Calculated properties

An O atom (bonded to 3 Hf at 2.03 to 2.27 Å; 4.6 Å from the defect's centre; 3.3 Å into the amorphous HfO2 from the interface) at an O vacancy with added H (charge +1; 1.7 Å into the amorphous HfO2 from the interface) in a stack of HfO₂ film on the Si(001) substrate was studied in PBEsol ΔSCF on HSE06 geometries (remark: atoms' shifts narrowly missed their lab check; one small model of the interface; atoms move off their sites; the passivant doesn't stay bonded at the defect), where its defect-induced shift in the O 1s binding energy of the same atom equals 0.32 eV, its O 1s initial-state shift referenced to the same atom without the defect equals 0.34 eV and its final-state (screening) contribution to the O 1s binding energy shift relative to the same atom in the defect-free structure equals -0.02 eV. the aqueous acid etch step on an oxidized Sn nitride surface (cluster Sn(OH)₃-NHSn(OH)₃, Sn-N bond hydrolyzed with H₃O⁺) (3 further explicit waters, etchant at 1 mol/L, hydrolysis) was studied in LC-ωPBE-D3(BJ)/SMD//B3LYP-D4 (remark: this method missed its lab check; includes the metal's uptake of water; the metal may hold too few waters; forms with a further bridge, which can be much lower, were left out), where its Gibbs free energy of association of the separated reactants into the reactant complex at 25 °C equals -104.3 kJ/mol and its free energy of the product complex with respect to the isolated reactants at 25 °C equals -130.4 kJ/mol. An O atom (neighbours Ga at 1.91 Å (which has 4 O), Zn at 1.96 Å (4 O), Zn at 2.11 Å (4 O), In at 2.20 Å (5 O); 2.18 Å from the defect) at an O vacancy (charge +2; the missing O was bonded to 3 Ga and 1 Zn; nearest metals Ga at 2.1 Å, Ga at 2.3 Å, Ga at 2.3 Å, Zn at 2.4 Å and Ga at 3.0 Å) in In-Ga-Zn oxide (amorphous, 1:3:2 metal atomic ratio) was studied in HSE06 on r2SCAN geometries (remark: such values missed their lab check; a learned potential made the glass), where its ¹⁷O quadrupole coupling constant (C_Q) equals -2.46 MHz and its asymmetry parameter η of the electric field gradient tensor equals 0.89. Within PBEsol (partly with r2SCAN force constants) + T-matrix, Be replacing In (BeIn) in bixbyite indium sesquioxide (space group Ia-3, cubic) (C2-symmetric In site, charge +3, Be relaxed off the site) (remark: not checked against measurements; the defect's scattering is probably a little low; a charged defect's resonance can depend on the cell's size) is found to have a lowest resonant phonon-scattering frequency, sharp or broad, from the scattering phase shifts of 2.2 THz. Within r2SCAN+rVV10, an isolated W atom adsorbed on Mo(110) covered by two pseudomorphic Pd overlayers (remark: a lower site may have been missed; the added element's arrangement is assumed) is found to have a distance to the closest Pd atom at the transition state for the easiest surface hop of 2.30 Å, a perpendicular height at the transition state for the most favourable hop, referenced to the clean surface's highest atom of 0.70 Å, a Bader charge at the saddle point of the lowest-barrier hop of 1.02 e and a magnitude of the Hirshfeld atomic spin population N↑ − N↓ of the adatom at the easiest hop's saddle point of 0.80 μ_B. Within r2SCAN, Cl bound to the Ta vacancy in tantalum diboride (space group P6/mmm, hexagonal) (Cl next to 10 B and 2 Ta) (remark: not checked against measurements; the real crystal is probably full of vacancies, unlike this ideal one; the small cell strains the interstitial, raising its energy) is found to have an interstitial Cl–vacancy binding energy without zero-point correction (positive = attractive) of 4.35 eV and an E_bind(Cl_i–vacancy) incl. ZPE (attraction positive) of 4.38 eV. an isolated slab with 6 metal-atom layers built from bulk ferroelectric Pca21 ZrO₂ in the (100) orientation (polar axis c, 1×2 cell, bare, doped with 1 Be for Zr and 1 O vacancy per 51 Å² cell, dopants in the second cation layer) was studied in one-shot HSE06 on r2SCAN+rVV10 orbitals and geometries (remark: not checked against measurements; the k-mesh can miss a band edge), where its E_vac − E_VBM at the surface closest to the dopants equals 8.60 eV, its ionization potential on the side away from the dopants equals 8.35 eV, its dopant-side electron affinity equals 3.38 eV, its E_EA at the face opposite the dopant side equals 3.12 eV and its computed band-gap energy (counting any surface states) equals 5.22 eV. Ca replacing Ga (CaGa) in wurtzite gallium mononitride (space group P6₃mc, hexagonal) (charge -1) was studied in r2SCAN + T-matrix (remark: not checked against measurements; the defect's scattering is probably a little low; a charged defect's resonance can depend on the cell's size), where its lowest resonant phonon-scattering frequency, sharp or broad, from the scattering phase shifts equals 3.9 THz. One impact of a neutral 25 eV H atom on structurally reorganized variant of NH₂- and NH-bearing amorphous Si₃N₄ (incident along the normal, on a line that passes 1.12 Å from N 4.2 Å below the top and 0.41 Å from Si 5.2 Å below the top, slab at 0 K, depths below the host's highest atom, negative above it) was studied in r2SCAN molecular dynamics (remark: one trajectory, not a mean; a learned potential made the glass), where its distance between the projectile and the closest atom at time 0.1 fs equals 2.87 Å, its distance between the projectile and the closest atom at time 1 fs equals 2.49 Å, its distance between the projectile and the closest atom at time 2 fs equals 2.22 Å, its distance between the projectile and the closest atom at time 2.9 fs equals 2.12 Å, its distance between the projectile and the closest atom at time 3.8 fs equals 2.20 Å and its distance between the projectile and the closest atom at time 4.7 fs equals 2.24 Å. One impact of a neutral 25 eV Ar atom on bare (001)-oriented monoclinic HfO₂, reconstructed (incident along the normal, aimed at a point 0.1 Å from the highest Hf atom, on a line that passes 1.72 Å from O at the top and 0.10 Å from Hf 0.9 Å below the top, slab at 0 K) was studied in r2SCAN molecular dynamics (remark: one trajectory, not a mean), where its final E_k(remaining atoms) at t = 297 fs equals 5.67 eV, its final potential energy gain after 297 fs equals 5.73 eV and its energy dissipated by the damping representing the surrounding solid by the end of the 297 fs run equals 1.89 eV. Within optB88-vdW//rev-vdW-DF2, the reaction HCl* → Cl* + H* on Si-terminated MnP-type RhSi(011) (axes b < a < c) precovered with 8.8 Cl per nm² (1.58 nm² cell) (remark: the same calculation in rev-vdW-DF2 missed its lab check on clean surfaces' barriers; the saddle has no imaginary mode on a rigid slab) is found to have a forward barrier E_a,fwd, referenced to the adsorbed reactant of 0.52 eV and an E_TS − E(separately adsorbed products) of 1.05 eV. An ordered monolayer of the phosphonic acid C11H23O3P (R-PO(OH)2 → RPO3H* + ½ H2, R = undec-10-enyl) on clean W(110) single-crystal surface (4.04 molecules per nm², 2 per cell) was studied in rev-vdW-DF2 (remark: this kind of calculation missed its lab check; such changes were mostly too negative), where its ΔWF upon coating equals -2.64 eV.